Simulation summary

Within r²SCAN, MgTiPt2 (space group I4/mmm) is found to have a bulk modulus of 181 GPa.